Calculated properties

C2H5Cl3O in Pca21 was studied in r2SCAN+rVV10, where its electron occupation of the 2p subshell per carbon atom equals 2.6, its carbon 2p band centre (filled states only, valence band top at zero) equals -4.87 eV, its electron occupation of the 1s subshell per hydrogen atom equals 0.7, its hydrogen 1s band centre (filled states only, valence band top at zero) equals -5.42 eV, its electron occupation of the 2p subshell per oxygen atom equals 4.9 and its oxygen 2p band centre (filled states only, valence band top at zero) equals -3.02 eV.
Within r2SCAN+rVV10, CaAgIn2Br5 in Cmc21 is found to have an electron occupation of the 4d subshell per silver atom of 9.9, a silver 4d band centre (filled states only, valence band top at zero) of -2.93 eV, an electron occupation of the 5s subshell per indium atom of 1.9, an indium 5s band centre (filled states only, valence band top at zero) of -2.74 eV, an electron occupation of the 5p subshell per indium atom of 0.9 and an electron occupation of the 4p subshell per bromine atom of 5.5.
triclinic ZnCrSiO₅ in P1̄, triclinic was studied in r2SCAN+U, where its electron occupation of the 3d subshell per zinc atom equals 9.9, its zinc 3d band centre (filled states only, valence band top at zero) equals -4.63 eV, its electron occupation of the 3d subshell per chromium atom equals 3.9, its chromium 3d band centre (filled states only, valence band top at zero) equals -3.17 eV, its electron occupation of the 3p subshell per silicon atom equals 0.9 and its silicon 3p band centre (filled states only, valence band top at zero) equals -4.75 eV.
Sc3RhIn2 in Cmmm was studied in r2SCAN, where its electron occupation of the 5p subshell per indium atom equals 2.5 and its band center ε_5p − E_F of occupied In states equals -2.65 eV.
Within r2SCAN+U, cubic Ba₂CoPaO₆ (barium cobalt protactinium oxide) in Fm3̄m, cubic is found to have an electron occupation of the 5p subshell per barium atom of 5.9, a barium 5p band centre (filled states only, valence band top at zero) of -10.64 eV, an electron occupation of the 3d subshell per cobalt atom of 7.1, a cobalt 3d band centre (filled states only, valence band top at zero) of -1.74 eV, an electron occupation of the 6d subshell per protactinium atom of 1.9 and a protactinium 6d band centre (filled states only, valence band top at zero) of -2.96 eV.
cubic ZnSnF₆ (zinc hexafluorostannate) in Fm3̄m, cubic was studied in r2SCAN, where its electron occupation of the 3d subshell per zinc atom equals 9.9, its zinc 3d band centre (filled states only, valence band top at zero) equals -2.25 eV, its electron occupation of the 5s subshell per tin atom equals 0.5, its tin 5s band centre (filled states only, valence band top at zero) equals -6.39 eV, its electron occupation of the 5p subshell per tin atom equals 0.6 and its tin 5p band centre (filled states only, valence band top at zero) equals -3.56 eV.
orthorhombic K₂Na₃TlO₄ (potassium sodium thallium oxide) in Pnnm, orthorhombic was studied in r2SCAN, where its electron occupation of the 3p subshell per potassium atom equals 6.0, its potassium 3p band centre (filled states only, valence band top at zero) equals -12.71 eV, its electron occupation of the 6s subshell per thallium atom equals 1.0, its thallium 6s band centre (filled states only, valence band top at zero) equals -5.04 eV, its electron occupation of the 6p subshell per thallium atom equals 0.9 and its thallium 6p band centre (filled states only, valence band top at zero) equals -1.66 eV.
Within r2SCAN, Ba3SrSb2O9 in P-1 is found to have an electron occupation of the 2p subshell per oxygen atom of 5.2 and an oxygen 2p band centre (filled states only, valence band top at zero) of -1.49 eV.
Within r2SCAN, orthorhombic In₂TeO₆ (indium tellurate) in Pnnm, orthorhombic is found to have an electron occupation of the 5s subshell per indium atom of 0.5, an indium 5s band centre (filled states only, valence band top at zero) of -4.82 eV, an electron occupation of the 5p subshell per indium atom of 0.7, an indium 5p band centre (filled states only, valence band top at zero) of -3.07 eV, an electron occupation of the 5s subshell per tellurium atom of 0.7 and a tellurium 5s band centre (filled states only, valence band top at zero) of -8.95 eV.
monoclinic K₂C₃O₅N₄ in P2₁/c, monoclinic was studied in r2SCAN, where its electron occupation of the 3p subshell per potassium atom equals 6.0, its potassium 3p band centre (filled states only, valence band top at zero) equals -12.20 eV, its electron occupation of the 2p subshell per carbon atom equals 2.1, its carbon 2p band centre (filled states only, valence band top at zero) equals -4.99 eV, its electron occupation of the 2p subshell per oxygen atom equals 4.5 and its oxygen 2p band centre (filled states only, valence band top at zero) equals -3.75 eV.
HfFe4Rh in F-43m was studied in r2SCAN, where its electron occupation of the 5d subshell per hafnium atom equals 3.2, its band center ε_5d − E_F of occupied Hf states equals -2.67 eV, its electron occupation of the 3d subshell per iron atom equals 6.7, its band center ε_3d − E_F of occupied Fe states equals -2.65 eV, its electron occupation of the 4d subshell per rhodium atom equals 8.3 and its band center ε_4d − E_F of occupied Rh states equals -2.78 eV.
Within r2SCAN, hexagonal intermetallic ScAu₂Al in P6₃/mmc, hexagonal is found to have an electron occupation of the 3d subshell per scandium atom of 1.8, a band center ε_3d − E_F of occupied Sc states of -2.61 eV, an electron occupation of the 5d subshell per gold atom of 9.6, a band center ε_5d − E_F of occupied Au states of -5.69 eV, an electron occupation of the 3p subshell per aluminum atom of 2.6 and a band center ε_3p − E_F of occupied Al states of -3.67 eV.